DFT results

Calculations on Ga4Zn2Ca in I4/mmm with HSE06 hybrid DFT yield a lowest optical-branch frequency at the BZ center (negative for an imaginary mode) of -32.60 1/cm. With HSE06 hybrid DFT, we obtain for Ga2NP in P3m1 (+2.4% biaxial strain in the (10-10) plane) a calculated band gap of 0.00 eV. With DFT (PBEsol), we obtain for Ga2InYN4 in I-4 (-2.4% biaxial strain in the (001) plane) a static εr of 12.2. With PET-OMat-S (machine-learned potential), we obtain for GaNb4GeC2 in P-6m2 (remark: without LO-TO splitting) a highest-frequency Γ mode without LO–TO splitting of 625 1/cm. With mBJ, we obtain for LaY3Pd4O10 in Pm (-1.2% biaxial strain in the (001) plane) a calculated band gap of 1.80 eV. With HSE06 hybrid DFT, we obtain for SrWO4 in P2/c a calculated minimum direct band gap of 4.921 eV. With BLYP, we obtain for ZnSr2O2Cl2 in I4/mmm a bulk elastic modulus of 45 GPa. Calculations on MgNaRbSe2 in I-4m2 with PBEsol+D3 yield a formation energy from the elements of -1.28 eV per atom. Calculations on Pb2Sb2O4IBr in Pm with HSE06 hybrid DFT yield a volume of 24.4 Å^3/atom. Calculations on AgCuNb in P63/mmc with r2SCAN+SOC yield a density of states within about 0.2 eV of the Fermi energy of 0.305 states/eV per atom. Calculations on Mo2GeSi3 in Amm2 with PET-MAD-S 1.6 (machine-learned potential) yield a lowest optical-branch frequency at the BZ center (negative for an imaginary mode) of 184.8 1/cm. With r2SCAN meta-GGA, we obtain for AlZn4Sc in F-43m a mass per unit volume of 5.840 g cm⁻³, a mean nearest-neighbor separation of 2.697 Å, a lattice parameter a of 7.239 Å and an average of the 6 shortest interatomic distances from the Zn site of 2.559 Å. With HSE06+D3(BJ), we obtain for 1T-vanadium(IV) selenide in P-3m1 (+3% shear strain between [1-100] and [11-20]) a calculated band gap of 0.00 eV. Calculations on SrFeGe in P4/nmm with SevenNet-0 (machine-learned potential) (remark: not the ground state; without LO-TO splitting) yield a highest-frequency Γ mode without LO–TO splitting of 265 1/cm. Calculations on Au2EuSrP2 in Imm2 with HSE06 hybrid DFT yield a density of states within about 0.4 eV of the Fermi energy of 0.108 states/eV per atom, a spin polarization around the Fermi energy of 45.47 % and a maximum atom-resolved spin moment of 6.957 μB. Calculations on Ga2AgLiS4 in I-42m (+2.4% biaxial strain in the (001) plane) with HISS yield a lowest optical-branch frequency at the BZ center (negative for an imaginary mode) of 68.09 1/cm. Calculations on SnFeMn2 in P4/mmm with DFT (PBEsol) yield a density of states within about 0.2 eV of the Fermi energy of 0.770 states/eV per atom, a mean magnitude of the group velocity on the Fermi surface of 2.279 10⁵ m/s, a spin polarization around the Fermi energy of 1.62 %, a Voigt–Reuss–Hill shear modulus of 88.39 GPa, a VRH Young's modulus of 225.6 GPa and a c11 of 231.8 GPa. Calculations on PtPd2Cs2Se4 in Fmmm (+1.5% biaxial strain in the (010) plane, other dimensions held) with r2SCAN meta-GGA yield a mean nearest-neighbor separation of 2.779 Å, a minimum first-shell coordination distance d_min of Cs of 3.845 Å and a first-shell Cs bond distance (max.) of 4.411 Å. Calculations on Mg2LiGaS4 in I-42m with HSE06 hybrid DFT yield a calculated minimum direct band gap of 4.397 eV and a hole effective mass mh* harmonically averaged over directions of 0.720 m_e. With HSE06 hybrid DFT, we obtain for Pt5Ga in P2/m a density of states within about 0.4 eV of the Fermi energy of 0.610 states/eV per atom. With HSE06+D3, we obtain for BSeCl in Amm2 (+2% uniaxial strain along [010], other dimensions held) a mean nearest-neighbor separation of 1.799 Å, a minimum first-shell coordination distance d_min of Se of 1.961 Å and a first-shell Se bond distance (max.) of 1.961 Å. With DFT-LDA, we obtain for Al2SiS in I-42d an electron effective mass m* of 0.33 m_e. With r2SCAN meta-GGA, we obtain for Al3GaN4 in Amm2 (-1% uniaxial strain along [100]) a lattice parameter a of 3.082 Å, a unit cell dimension b of 6.220 Å, a c of 8.849 Å, a mass per unit volume of 4.046 g cm⁻³, a mean nearest-neighbor separation of 1.891 Å and a minimum first-shell coordination distance d_min of Ga of 1.932 Å. Calculations on Mg2SrH6 in P4/mmm with PBE0 (remark: without LO-TO splitting) yield a highest-frequency Γ mode without LO–TO splitting of 1797 1/cm. With r2SCAN meta-GGA, we obtain for BiAl4AsSb2 in R3m (remark: without LO-TO splitting) a highest-frequency Γ mode without LO–TO splitting of 355 1/cm. With HSEsol, we obtain for BiTl3Te4 in I4/mmm a density of states within about 0.2 eV of the Fermi energy of 0.470 states/eV per atom. With BEEF-vdW, we obtain for RhKTe2 in R-3m a calculated minimum direct band gap of 0.708 eV. With HSE06 hybrid DFT, we obtain for Zn3PbSSe3 in Pmm2 (on the lattice of PbCd3SSe3) a calculated band gap of 1.40 eV. With r2SCAN+rVV10, we obtain for Ni2V in Cmcm (on the lattice of NbNi2) a density of states within about 0.4 eV of the Fermi energy of 0.830 states/eV per atom. With WC, we obtain for Nb3WMo4 in P4/mmm a volume of 16.3 Å^3/atom. Calculations on Al3Ni4Ta2Ge3 in I4/mmm with HSE06 hybrid DFT yield a formation energy from the elements of -0.36 eV per atom. With GFN1-xTB (tight binding), we obtain for In5As4P in Imm2 a bulk elastic modulus of 55 GPa.